Crystal; Symmetry; Case; Method; Remark; Result
wurtzite aluminum nitride; P6_3mc; complex of a Be-on-Al substitution and a Zn-on-Al substitution (Be(Al)–Zn(Al)), charge -1, spin 1/2, about Cs symmetry, nucleus: N with 4 Al at 1.88 to 1.90 Å, 2.92 Å from the atom with the most spin, mean of 2 alike; r2SCAN on HSE06 geometries; in a test radical the isotropic part was over 25% off the all-electron value; "¹⁴N Fermi contact hyperfine constant 2.90 MHz; ¹⁴N anisotropic hyperfine constant b (A∥ = a + 2b) 1.88 MHz"
cubic boron nitride; F-43m; complex of a C-on-N substitution and a Mg-on-B substitution (C(N)–Mg(B)), charge +1, spin 1/2, about C1 symmetry, nucleus: N with 3 B at 1.52 to 1.53 Å and 1 Mg at 1.93 Å, with the most spin; r2SCAN on HSE06 geometries; "probably depends on the cell's size; in a test radical the isotropic part was over 25% off the all-electron value"; "¹⁴N Fermi contact hyperfine constant 16.6 MHz; ¹⁴N anisotropic hyperfine constant b (A∥ = a + 2b) 15.4 MHz"
wurtzite gallium nitride; P6_3mc; complex of a Sn-on-Ga substitution and the N vacancy (Sn(Ga)–V(N)), charge +1, spin 1/2, about C1 symmetry, nucleus: N with 3 Ga at 1.95 Å and 1 Sn at 2.10 Å, 5.05 Å from the atom with the most spin; DD-PBE0 on HSE06 geometries; -; "¹⁴N Fermi contact hyperfine constant 24.1 MHz; ¹⁴N anisotropic hyperfine constant b (A∥ = a + 2b) 2.22 MHz; C_Q(¹⁴N) 0.67 MHz; Voronoi spin population of the atom 0.049 electrons"
β-silicon nitride; -; Sc-on-Si substitution (Sc(Si)), charge 0, spin 1/2, about Cs symmetry, nucleus: N with 2 Si at 1.74 Å and 1 Sc at 2.06 Å, with the most spin; HSE06; -; "¹⁴N Fermi contact hyperfine constant 22.1 MHz; ¹⁴N anisotropic hyperfine constant b (A∥ = a + 2b) 33.4 MHz; C_Q(¹⁴N) 4.61 MHz; η_Q 0.73; Voronoi spin population of the atom 0.681 electrons; local s-channel spin population (PAW-sphere projection) 0.017 electrons"
bixbyite yttrium oxide; -; complex of a Hf-on-Y substitution and a N-on-O substitution (Hf(Y)–N(O)), charge -1, spin 1/2, on the Y site with 6 O at a mean 2.28 Å, about C1 symmetry, nucleus: N with 1 Hf at 2.03 Å and 3 Y at 2.31 to 2.34 Å, part of the defect, 5.4 Å from the atom with the most spin; r2SCAN on HSE06 geometries; in a test radical the isotropic part was over 25% off the all-electron value; "¹⁴N Fermi contact hyperfine constant 0.20 MHz; ¹⁴N anisotropic hyperfine constant b (A∥ = a + 2b) 0.03 MHz"